DFT results

monoclinic TaNbO5 [Pm, No. 6] / LDA (remark: doubtful: it includes the strain energy of another functional's geometry) / enthalpy of formation: -3.06 eV atom⁻¹
tetragonal YSc2InN4 [I4/mmm, No. 139] / PET-MAD-S 1.6 (machine-learned potential) / enthalpy of formation: -1.54 eV atom⁻¹
tetragonal Na2MnZnSb2 [P-4m2, No. 115] / PBE / enthalpy of formation: -0.28 eV atom⁻¹
tetragonal Na2MgF4 [I4/mmm, No. 139] / PBEsol / enthalpy of formation: -3.06 eV atom⁻¹
Hf2NbCN2 [P-3m1] / r²SCAN / enthalpy of formation: -1.49 eV atom⁻¹
HfVN2 [P4/mmm] / PBEsol (remark: not the ground state; doubtful: it includes the strain energy of another functional's geometry) / enthalpy of formation: -1.41 eV atom⁻¹
trigonal WMoS3Se [P3m1, No. 156] / PBE (remark: doubtful: it includes the strain energy of another functional's geometry) / enthalpy of formation: -0.78 eV atom⁻¹
rhombohedral La2FeAlO6 [R-3, No. 148] / PBE / enthalpy of formation: -2.78 eV atom⁻¹